{"compound": "O vacancy with 2 N in place of 2 O beside it near the interface of orthorhombic Hf0.5Zr0.5O2(100) on amorphous Al2O3", "system": "d_int = 0.0 Å (in a-Al2O3, from interface #1)", "method": "r2SCAN", "remark": "one site in one model; a metastable level in HSE06; the glass itself may hold the carrier; involves a charge at which two N have bonded as N2 or its anion; the defect moves or rebonds away from this site; a nearby site is lower; a lower state of another sort isn't counted; includes a wider rearrangement of the stack; its depth differs with its charge; the same calculation in HSE06 missed its lab check", "position of the +6/+5 level above the valence-band top of orthorhombic Hf0.5Zr0.5O2 [eV]": 0.57}